Calculated properties

- decomposition of adsorbed cyclo[CH2CH2CHCHCH] to adsorbed cyclopentadiene and an adsorbed hydrogen atom on the Hf/N-terminated (100) face of HfN: r2SCAN+rVV10//rev-vdW-DF2 (remark: the same calculation in rev-vdW-DF2 missed its lab check; the program warned about an electronic state) energy barrier for the surface reaction from the adsorbed initial state 1.24 eV
- Si44N62H26 supercell representing amorphous SiN:H with 20 at% H, one Ne atom, at one cell's lowest site, centred 2.94 Å from the nearest atom of the undisturbed glass, closest contact Ne to H 2.94 Å, at rest: r2SCAN+rVV10 (remark: the glass is a bond-switching model) neon partial charge from Bader analysis -0.02 e, greatest distance moved by any atom of the glass 0.02 Å, glass strain energy 0.00 eV
- CH3O* on Ir(211), 1.09 nm² cell: RPBE//rev-vdW-DF2 average formation energy ΔE_form per adsorbed species at 0.9 adsorbates/nm², with gaseous CH4, H2O and H2 as references 0.98 eV, average formation energy ΔE_form per adsorbed species at 1.8 adsorbates/nm², with gaseous CH4, H2O and H2 as references 1.01 eV, average formation energy ΔE_form per adsorbed species at 3.7 adsorbates/nm², with gaseous CH4, H2O and H2 as references 1.19 eV, average formation energy ΔE_form per adsorbed species at 5.5 adsorbates/nm², with gaseous CH4, H2O and H2 as references 1.48 eV, average formation energy ΔE_form per adsorbed species at 7.3 adsorbates/nm², with gaseous CH4, H2O and H2 as references 1.69 eV, average formation energy ΔE_form per adsorbed species at 8.2 adsorbates/nm², with gaseous CH4, H2O and H2 as references 1.77 eV
- the gas-phase dissociative ionization e⁻ + Si(tBu)Cl3 → Si(tBu)Cl2⁺ + Cl + 2 e⁻: r2SCAN-D4//ωB97X-D3(BJ) (remark: not checked against measurements) thermochemical threshold E_th(0 K) 11.76 eV
- low-density amorphous InGaZnO4 (5.24 g/cm³), O atom (bonded to 3 In and 1 Ga; 2.87 Å from the defect) at interstitial H (charge +1; as a hydroxyl; nearest metals In at 2.6 Å, In at 2.6 Å, In at 2.9 Å, Ga at 3.1 Å and In at 3.1 Å): LAK on r2SCAN geometries (remark: such values missed their lab check; a learned potential made the glass) oxygen-17 quadrupolar coupling C_Q 2.07 MHz
- process Al(O2CH)2(g) + e⁻ → Al(O2CH)(g) + O2CH⁺(g, rearranged) + 2e⁻: r2SCAN-D4//ωB97X-D3(BJ) (remark: not checked against measurements) thermochemical threshold E_th(0 K) 11.74 eV
- otherwise H-passivated (110) surface of Si, band of the bend of SiH bonded to three Si (6 modes per cell) at the reacting site after the step SiH2Cl2(g) → SiHCl2* + H* (at two bonded surface atoms (bare Si and bare Si)), 1.3 nm² cell: r2SCAN+rVV10 (remark: the product may have lower forms) intensity-weighted band centre (harmonic) 633 cm-1, harmonic frequency with H replaced by D 481 cm-1
- gas-phase dissociative ionization e⁻ + ZrF4(thf) → ZrF3(thf)⁺ + F + 2 e⁻, thf: tetrahydrofuran: B2GP-PLYP-D3(BJ)//ωB97X-D3(BJ) (remark: not checked against measurements) thermochemical threshold E_th(0 K) 12.22 eV
- polar orthorhombic (Pca21) ZrO2 with Er on 6.25% of the cation sites and compensating vacancies on 1.56% of the O sites, (111) film at +2% biaxial strain, one quasi-random Zr30Er2O63 cell, single domain, axis 1 the long one and 3 along the polarization as counted from fluorite: r2SCAN+rVV10 e33 (clamped-ion) 0.58 C/m², internal-strain term of e33 -1.97 C/m², clamped-ion elastic constant C33 405 GPa
- amorphous SiO2 with one OH group to six Si (modelled as Si36O75H6), reaction Si-OH + H2O → Si-OH + H2O of one molecule with one Si-OH bond, mean over 3 typical bonds: rev-vdW-DF2 on r2SCAN+rVV10 geometries (remark: the same calculation in r2SCAN+rVV10 missed its lab check on reaction energies; the glass is a bond-switching model; an exchange, so it measures only a rearrangement of the glass) reaction energy E_rxn (w.r.t. the isolated molecule and bare glass, by-product outgassed, negative if downhill) 0.00 eV
- bare W(110), reaction RuCp2 → C10H9Ru* + H* (by C-H scission; RuCp2 = bis(cyclopentadienyl)ruthenium), 1.13 nm² cell: r2SCAN+rVV10 (remark: crowded by its periodic images) C–H separation at the saddle point for the bond that breaks 1.45 Å, lower bound on the imaginary frequency of the transition state 716 cm-1
- Si(001)-(2×1) with no spectator adsorbates around the reaction site, reaction Cl* + H* → HCl(g) (recombinative desorption) at facing atoms of two dimer rows (Si-Cl and Ge-H), 2.36 nm² cell: HSE06-D3(BJ)//r2SCAN+rVV10 (remark: r2SCAN+rVV10 missed its lab check on barriers; a state with two lone dangling bonds may have a lower, spin-polarized form) E_act 1.90 eV, E_b,rev referenced to the adsorbed products 0.14 eV, energetic span of the reaction path, desorption included (largest rise from any state to a later one) 2.17 eV
- reactant complex of the gas-phase abstraction Ir(EtCp)(cod) + CH3 → Ir(cyclo[C(CHCH3)CHCHCHCH])(cod) + CH4, doublet; cod: 1,5-cyclooctadiene: ωB97X-D3(BJ) entropy relative to the separated reactants at 298 K and 1 bar -99.1 J/(mol K), Hirshfeld charge of the first reactant fragment -0.02 e, N_α − N_β on the first reactant fragment 0.04
- Cl-doped amorphous In-Zn-O (one Cl_O, In:Zn = 5:1), mean over sites: HSE06 (remark: a learned potential made the glass; not checked against measurements; the sites that gave a value needn't be typical) V_O filling energy per ½Cl2 (charge +2 vacant, +1 occupied, ε_F at the CBM, negative if energy is released) -1.39 eV, V_O filling energy per ½Cl2 (charge 0 vacant, +1 occupied, ε_F at the CBM, negative if energy is released) -2.70 eV
- wurtzite AlN (space group P63mc), interstitial Al, in its lowest form at each charge: HSE06 (remark: not checked against measurements) Ω_rel for q = +3 with E_F at the valence-band maximum 9.3 Å³, relaxation volume for q = +3, E_F at the CBM 30.3 Å³, linear strain dependence of the formation energy under in-plane biaxial tension on (001), defect charge +3, Fermi level pinned at the valence band edge 78 meV/%, strain sensitivity of the defect formation energy under [100] uniaxial tensile stress, signed minimum over orientations (q = +3, Fermi level at VBM) 20 meV/%, maximum strain derivative of the defect formation energy over orientations, uniaxial tension along [100], charge state +3, Fermi level at the VBM 42 meV/%
- amorphous SiO2 with 4.1 OH per nm², band of the antisymmetric Mo-Cl stretch of Cl bonded to Mo (mixed with the skeletal bend at Mo bonded to four Cl and two O; skeletal bend at Si bonded to four O; 2 modes per cell) at the reacting site before the step O-H* + O-MoCl4* → (O)2MoCl3* + HCl (earlier: MoCl5 binds at O-H and loses Cl as HCl), 1.5 nm² cell: r2SCAN+rVV10 (remark: not checked against measurements; one small patch, and a learned potential made the glass; less sure, as it couples to atoms that were held) per-cell infrared absorption intensity for light polarized normal to the surface 6.7 km/mol
- the gas-phase oxidative addition Rh(Me-amd)(CO) + H2O → RhH(Me-amd)(OH)(CO), Me-amd: N,N'-dimethylacetamidinate: ωB97X-D3(BJ) q_Hirshfeld(Rh) in the product 0.43 e
- amorphous Ta2O5 with 4.7 OH per nm², reaction O-H* + MoOCl4 → O-MoCl4(OH)*, 1.27 nm² cell: optB88-vdW//r2SCAN+rVV10 (remark: not checked against measurements; one patch of a glass that a learned potential made; the slab has a lower form) ΔE_r for forming the adsorbed products from the non-interacting reactants -0.92 eV
- beta-silicon nitride, C_i defect, charge 0, spin 1, about Cs symmetry, nucleus: Si with 3 N at 1.72 to 1.73 Å and 1 C at 1.86 Å, 2.55 Å from the atom with the most spin, mean of 2 alike: PBEsol on HSE06 geometries (remark: the isotropic part lacks core polarization) isotropic hyperfine interaction with the ²⁹Si nucleus -82.8 MHz, ²⁹Si anisotropic hyperfine parameter b (with A∥ = a + 2b) -4.92 MHz
- N at an interstitial site of the Σ9(221)[1-10] STGB in RuAl with the CsCl structure, 3.75 solute atoms per nm²: r2SCAN + Landauer transport (remark: this method missed its lab check on pure metals' clean boundaries; may not be converged) Δγ_GB (specific resistance change from the clean GB) 0.486 fΩ m², area-normalized resistance 1.34 fΩ m², average electron reflection coefficient 64.8 %, Landauer conductance per unit area 0.4852 ×10¹⁵ S/m²
- gaseous HfHCl, name: chlorohydridohafnium: ωB97M-V//ωB97X-D3(BJ) (remark: spin-contaminated) 2S+1 (ground state) 1
- interstitial-type H defect in an electrode/dielectric/electrode stack of Ru(0001) and amorphous HfO2, 3.2 Å inside the electrode from interface 1, 10.5×10¹³ per cm²: LAK (remark: one site in one model; only its sign was checked against measurements) shift in electron barrier height (positive if the EWF increases) 0.00 eV
- first transition state in the aqueous cleavage of the Ti-O bond of Ti(OH)3-OTi(OH)3 (a cluster model of TiO2) by HO2⁻ (keeping its O-O bond), 3 further explicit waters, etchant at 1 mol/L, a path on which the metal first binds the new group; at this point: Ti-O forms: ωB97M-V/SMD//B3LYP-D4 WBI(Ti–O_leaving) 0.70, IAO partial charge of the central Ti 1.39 e, intrinsic atomic orbital (IAO) charge of the departing oxygen -0.79 e, WBI of the forming Ti–O bond 0.06
- trinickel silicide (space group Pm-3m, cubic), V_Si–H complex, H next to 3 Ni: r2SCAN (remark: not checked against measurements) binding energy E_b between the vacancy and the H interstitial (zero-point vibrations omitted, positive if binding is favourable) 0.35 eV, interstitial H–vacancy binding energy including zero-point energy (positive = attractive) 0.34 eV